Simulation summary

HSE gives a nearest-neighbor Al_Ga–Mn_Ga pair in gallium mononitride (charge +1, spin 3/2, about C1 symmetry, nucleus: Ga with 4 N at 1.93 to 1.95 Å, 3.24 Å from the atom with the most spin) a ⁶⁹Ga quadrupole coupling constant of 7.84 MHz, a η of 0.54, a Voronoi spin population of the atom of 0.013 electrons, a s-projected spin magnetization within the atom's PAW sphere of 0.004 electrons, a l = 1 component of the spin population in the atom's PAW sphere of 0.008 electrons and an integrated d spin density inside the atomic PAW sphere of 0.003 electrons.

r2SCAN+rVV10 predicts that AlMe2(OiPr) adsorbed on Si(111), with one Cl on each top Si atom (molecular adsorption, coverage 0.87 nm⁻²) (remark: at best metastable, as a reacted form is lower in r2SCAN+rVV10) has a minimum non-bonding separation of adsorbate Al from surface Cl of 3.33 Å.

r²SCAN predicts that hexagonal wurtzite CdS (P6₃mc) containing 2.8×10²⁰ I per cm³ on S sites, 1.39% of them (ordered neutral dopants, undoped-host lattice (r2SCAN+rVV10), site sym. 3m) (remark: not checked against measurements) has a mean bond distance between the iodine atom and its first neighbours of 2.963 Å, a minimum nearest-neighbour distance of I of 2.954 Å, a longest I nearest-neighbor bond length of 2.990 Å, an off-centre displacement of iodine of 0.04 Å and a mean undoped-host bond length at the substitution site of 2.534 Å.

r²SCAN gives one impact of a neutral 50 eV Ar atom on alpha-cristobalite SiO₂ (101) (fluorine coverage: 4.9 atoms/nm²) (polar angle 0°, aim 0.1 Å from highest Si, trajectory clearing F at 1.3 Å above the top by 0.72 Å and Si at 0.1 Å below the top by 0.10 Å, T_slab = 0 K) (remark: not checked against measurements; one trajectory, not a mean) an E(relaxed slab) + E(departed species at rest) − E(initial slab) − E(free projectile) of 4.36 eV.

rev-vdW-DF2 predicts that solid Ce(C13H32N3Si2)2(C6H16NSi) (C13H32N3Si2 has SMILES CC(C)N=C([N-]C(C)C)N([Si](C)(C)C)[Si](C)(C)C, C6H16NSi has SMILES CC(C)[N-][Si](C)(C)C) (crystal of discrete molecules packed in P21/c, 4 f.u. in the primitive cell) has a Ce-N bond length (avg.) of 2.484 Å, a shortest nonbonded H...H distance between molecules of 2.01 Å, a shortest intermolecular C···H distance of 2.79 Å and a shortest nonbonded C...C distance between molecules of 3.61 Å.

HSE gives Co on Si's site near the interface of pseudomorphic Si0.75Ge0.25 on Si(001) (2.1 Å from interface 1 on the Si₀.₇₅Ge₀.₂₅ side, site with 4 Si neighbors) (remark: one site in one model) a total spin magnetization in charge state 0 of 1 Bohr magnetons, a d(Co–Si), shortest bond of the Co atom, q = 0 of 2.317 Å, a net atomic charge on the Co atom from IAO population analysis, charge state 0 of 0.61 e and a largest Hirshfeld atomic magnetic moment, on Co, in charge state 0 of 1.72 Bohr magnetons.

RPBE at r2SCAN's lattice gives a nearest-neighbor Vac_S–Hᵢ pair in zincblende zinc monosulfide (charge +1, C2v symmetry, local vibrational mode: the 3rd highest of 3, a bend or wag of H across its bonds to Zn and Zn) a harmonic frequency calculated in the 64-atom host supercell with one k-point of 592 1/cm.

PW6B95-D3(BJ)//ωB97X-D3(BJ) gives the gas-phase oxygen transfer Rh(hfac)(CO) + N2O → RhO(hfac)(CO) + N2 (hfac: hexafluoroacetylacetonate) (remark: the same calculation in ωB97M-V missed its lab check on activation energies; a far lower saddle may exist) an enthalpy of activation at 298 K (singlet pathway, from separated reactants) of 61.3 kJ/mol.

HSE gives a nearest-neighbor Mg_In–Si_In pair in c-diindium trioxide (charge +1, spin 1/2, on the In site with 6 O at a mean 2.18 Å and the In site with 6 O at a mean 2.19 Å, about C1 symmetry, nucleus: O with 1 Si at 1.68 Å and 1 In at 2.34 Å, 2.62 Å from the atom with the most spin) (remark: a lower, rearranged state exists) a ¹⁷O HFC principal value A_ii (lowest in magnitude) of 4.82 MHz, an oxygen-17 hyperfine interaction tensor eigenvalue with the middle absolute value of 5.08 MHz, a principal component of A(¹⁷O) with the largest absolute value of -28.8 MHz and a core-polarization contribution to the ¹⁷O isotropic hyperfine coupling constant of 9.38 MHz.

harmonic transition-state theory on optB88-vdW//rev-vdW-DF2 predicts that bond cleavage in adsorbed CH₃CH₂CH₂ yielding CH₃CHCH₂* + H* on the Mo/Si termination of tetragonal MoSi₂(110) (remark: the same calculation in rev-vdW-DF2 missed its lab check on barriers) has a 200 °C forward rate constant, log10(k/s⁻¹) of 4.1, a 300 °C forward rate constant, log10(k/s⁻¹) of 5.9, a 400 °C forward rate constant, log10(k/s⁻¹) of 7.1 and a log₁₀(k_−1/s⁻¹), reverse step, per site with θ = 1 for each reacting adsorbate, T = 300 °C of 5.1.

binary-encounter-Bethe (BEB) theory on G0W0 levels//ωB97X-D3(BJ) gives gaseous AlMe(OH)2 (name: dihydroxo(methyl)aluminium) (remark: not checked against measurements) an electron-impact ionization rate constant (Maxwellian EEDF, T_e = 2 eV) of 1.4e-16 m³/s, an electron-impact ionization rate constant (Maxwellian EEDF, T_e = 3 eV) of 1.4e-15 m³/s, an electron-impact ionization rate constant (Maxwellian EEDF, T_e = 5 eV) of 1.1e-14 m³/s and an electron-impact ionization rate constant (Maxwellian EEDF, T_e = 10 eV) of 6.3e-14 m³/s.

rev-vdW-DF2 gives H₂O adsorbed on an IrSi(011) slab (axes b < a < c), Si-terminated and precovered with 15.3 Si per nm² (periodic surface cell of 1.57 square nanometres) (remark: this method missed its lab check on clean surfaces; the surface itself rearranges; the layer is metastable) an adsorption energy E_ads (negative = bound) of -0.41 eV and a coverage-induced change in adsorption energy from the clean surface (positive if weaker) of 0.32 eV.

DD-PBE0 on HSE06 geometries predicts that the point defect Y_Hf in ordered Hf₀.₅Zr₀.₅O₂ (space group Pc, monoclinic) (polar orthorhombic phase, Hf and Zr in alternate (001) planes, charge 0, spin 1/2, about C1 symmetry, nucleus: Zr with 7 O at 2.03 to 2.29 Å, 2.29 Å from the atom with the most spin) (remark: a lower, rearranged state exists; the defect's images may have set the spin's place) has a quadrupole interaction constant eQV_zz/h for zirconium-91 of -36.8 MHz and a Voronoi spin population of the atom of -0.005 electrons.

RPBE//rev-vdW-DF2 gives CHCHCHC* → CCHCHC* + H* on the Al-terminated Ni₂Al₃(10-11) surface (remark: not checked against measurements) a ΔE_rxn (species adsorbed separately) of 0.46 eV.

TASK on r2SCAN+rVV10 geometries predicts that 2H-MoSe₂ (P63/mmc) with 6.25% of the Se atoms replaced by Cl (2.0×10²¹ cm⁻³) (bulk van der Waals crystal, ordered neutral dopants, lattice fixed at undoped-host r2SCAN+rVV10 values, 3m site, without spin-orbit coupling) (remark: not checked against measurements; another form is close in energy, and other methods may prefer it; its carriers are neither clearly free nor bound) has a height of the conduction valley at 0.25 of the K-to-H distance above the conduction band minimum in the pristine host of 0.032 eV, a K valley depth below the valence band maximum (undoped host) of 0.330 eV and a doping-induced change in the K valence valley depth beneath the valence band top of -0.032 eV.

r2SCAN+rVV10 predicts that Mo_4 adsorbed on pristine β-Si₃N₄(0001) (most stable configuration found, no reaction with the surface) (remark: this method missed its lab check; an atom lies within the surface; includes a change of depth between the clusters; the intact adatom is only metastable; the surface is metastable, as it has a lower form) has a reaction energy for cluster(N) → cluster(N−1) + isolated adatom, all adsorbed of -0.56 eV.

harmonic transition-state theory on rev-vdW-DF2 gives the formation of SiH₂Cl* and H* from SiH₃Cl* on the Co/Si-terminated CoSi(100) slab with Cl preadsorbed at an areal density of 8.5 nm⁻² (periodic surface cell of 1.17 square nanometres) (remark: this method missed its lab check on clean surfaces' barriers; the surface itself rearranges) a log10 of the reactive sticking coefficient at 300 °C, neglecting site blocking by the layer of -9.0.

binary-encounter-Bethe (BEB) theory on G0W0 levels//ωB97X-D3(BJ) predicts that gaseous Cr(CO)5(N2) (name: pentacarbonyl(dinitrogen)chromium) (remark: not checked against measurements) has an electron-impact total ionization cross section (TICS) at 50 eV of 19.1 Å², an electron-impact total ionization cross section (TICS) at 70 eV of 21.4 Å², an electron-impact total ionization cross section (TICS) at 100 eV of 22.0 Å², an electron-impact total ionization cross section (TICS) at 200 eV of 19.0 Å², an electron-impact total ionization cross section (TICS) at 500 eV of 12.0 Å² and an electron-impact total ionization cross section (TICS) at 1000 eV of 7.49 Å².

RPBE//r2SCAN+rVV10 gives the removal of one surface atom as ZrBr(g) on Br-covered ZrN(100) at a coverage of 2.4 Br atoms/nm², starting from the clean surface (in-plane supercell area: 0.84 nm2) (remark: not checked against measurements; an upper bound) an energy cost of removal at the easiest site found, with any ligands abstracted from the surface of 7.44 eV.

RPBE//rev-vdW-DF2 predicts that the reaction AlH3(N(CH3)3)* → AlH2(N(CH3)3)* + H* on Al-terminated RuAl(100) precovered with 13.0 F per nm² (periodic surface cell of 1.07 square nanometres) (remark: the surface itself rearranges; the layer rearranges into a higher form than its reference, and a lower one may exist; no saddle, as the path falls straight to the products; the top lies below the separated reactants or products) has an energy of the highest point on the proposed path relative to the gas-phase reactant of -0.85 eV.

transition-state theory on PBEsol with r2SCAN+rVV10's prefactor predicts that a single Ti adatom on Al(110) (remark: the same calculation in r2SCAN+rVV10 missed its lab check on barriers; the adatom is metastable, as it's lower once it enters or rearranges the surface; the prefactor is assumed, and may be tenfold off; only a scale, as the barrier is under 3 kT) has a rate constant k_ex(25 °C) per path for exchange with a surface atom of 4.2e+11 s⁻¹, a rate constant k_ex(100 °C) per path for exchange with a surface atom of 7.3e+11 s⁻¹, a rate constant k_ex(250 °C) per path for exchange with a surface atom of 1.4e+12 s⁻¹ and a rate constant k_ex(400 °C) per path for exchange with a surface atom of 2e+12 s⁻¹.

HISS + transition-state theory with r2SCAN prefactors gives interstitial H in amorphous In-Zn oxide (In:Zn = 1:5) (150-atom sample no. 6) (remark: a learned potential made the glass; the activation energy is too high, to judge by measurements) a defect diffusivity at 100 °C in charge state +1, as log10(D in cm²/s) of -13.9, a defect diffusivity at 200 °C in charge state +1, as log10(D in cm²/s) of -11.4, a defect diffusivity at 300 °C in charge state +1, as log10(D in cm²/s) of -9.8 and a defect diffusivity at 400 °C in charge state +1, as log10(D in cm²/s) of -8.7.

RPBE//r2SCAN+rVV10 gives the reaction Zn(C2H5)2(g) → ZnC2H5* + C2H5* (dissociative adsorption; ZnC2H5 goes to the As atom and C2H5 to the Ga atom) at two top atoms that face each other across a trough (bare Ga and bare As) on clean (110) surface of GaAs (1.35 nm² simulation cell) (remark: not checked against measurements) an energy of adsorption before reaction, with negative values for bound states of 0.35 eV and a reaction energy with the separated reactants as the zero of energy, to the product of 0.06 eV.

r2SCAN with half a core hole gives an O atom (neighbours Ga at 1.88 Å (which has 4 O), Ga at 1.88 Å (4 O), Ga at 2.03 Å (5 O); 3.34 Å from the defect) at an O vacancy (charge 0; the missing O was bonded to 2 Ga and 2 Zn; nearest metals Zn at 2.1 Å, Ga at 2.2 Å, Ga at 2.2 Å, Zn at 2.3 Å and Ga at 3.5 Å) in non-crystalline Ga-Zn oxide of metal composition Ga:Zn = 2:1 (remark: such values missed their lab check; a learned potential made the glass) a shift in the O K-edge absorption threshold with respect to the same atom without the defect of -0.50 eV and an O K-edge absorption centroid shift relative to the same atom without the defect of 0.39 eV.

PBEsol ΔSCF on r2SCAN+rVV10 geometries gives a C atom (in C9H24N3Zr; bonded to 3 H and N; one of 3 alike) of the adsorbed product of the step O-H* + Zr(NEtMe)4 → O-Zr(NEtMe)3* + HNEtMe on hydroxylated (0001) slab of hexagonal La₂O₃ (OH coverage: 10.0 nm⁻²) (adsorption density 0.83 nm⁻²) (remark: not checked against measurements; one of several forms of this termination; the surface is metastable, as it has a lower form; the product may have lower forms; a little less sure, as it converged slowly) a C 1s core-level shift (CLS) vs. gas-phase Zr(NEtMe)4 C bonded to 3 H and N, mean of 4 alike atoms of -1.51 eV.

r2SCAN+rVV10 with HSE06 band edges gives the point defect Auᵢ in ordered GeSe₀.₂₅S₀.₇₅ (space group P-1, triclinic) (ordered alloy) (remark: a lower state may be missing; spin-orbit coupling matters here, and is left out; less sure for a partly filled d or f shell) a (+/-) defect level above the top of the valence band of 1.04 eV and a (+/-) defect level below the bottom of the conduction band of 0.58 eV.

DD-PBE0 on HSE06 geometries gives a nearest-neighbor Ga_Si–Vac_Si pair in zincblende Si₀.₅Ge₀.₅ (an ordered alloy, charge 0, spin 1/2, about C1 symmetry, nucleus: Si with 4 Ge at 2.39 to 2.43 Å, 5.95 Å from the atom with the most spin) a Voronoi spin population of the atom of 0.038 electrons.

r2SCAN ΔSCF gives a metal with a share of the trapped electrons at an O vacancy holding one H (charge -1; with two electrons trapped on metals) in a-InGaZnO₄ at a low density of 5.24 g/cm³ (remark: not checked against measurements; a learned potential made the glass; without the cell's charged background, about 0.2 eV higher per unit of positive charge; some sites may ionize in a larger cell; most sites are probably less stable than at charge +1) a Zn 2p XPS binding energy shift from the zinc average of the defect-free film, mean of the 3 sites coordinated to 2 O and 1 H of 0.41 eV and a mean Zn 2p core-level binding-energy shift over the 7 sites bonded to 3 O (relative to the Zn mean in the defect-free film) of -0.18 eV.

DD-r2SCAN gives the point defect Cu_Ti in rutile titanium(IV) oxide (total magnetic moment 2 μB for q = -1 and 1 μB for q = -2) (remark: depends on the cell's size; such values missed their lab check) a vertical emission energy for radiative electron capture at charge state -1 of 1.52 eV and a vertical optical ionization energy, electron to the conduction band, initial charge state -2 of 3.15 eV.

GGA-PBEsol gives diffusion of the Al self-interstitial along the Σ3 (112)[1-10] symmetric tilt grain boundary in CsCl-type IrAl (remark: not checked against measurements) a segregation energy relative to the same defect in bulk IrAl (negative = favourable) of -2.75 eV.

HSE06 on r2SCAN geometries predicts that an O atom (bonded to 1 In, 1 Ga and 1 Zn; 3.88 Å from the defect) at interstitial H (charge +1; as a hydroxyl; nearest metals Ga at 2.4 Å, Ga at 2.5 Å, Zn at 2.9 Å, In at 3.1 Å and Ga at 3.2 Å) in amorphous mixed oxide of indium, gallium and zinc in the atomic proportions 1:2:1 (remark: such values missed their lab check; a learned potential made the glass) has a C_Q (e²qQ/h) of ¹⁷O of 5.37 MHz.

HSE predicts that the point defect Oᵢ in cubic yttrium sesquioxide (net magnetization 0 μB (q = 0), 1 μB (q = -1), metastable geometry for q = 0) (remark: a lower electronic state was found; one charge is never the lowest (negative U); one vibration describes it poorly; such barriers missed their lab check, and real ones can be far lower) has a height of the crossing point above the initial-state minimum in the configuration coordinate diagram, electron capture at q = 0 of 0.12 eV.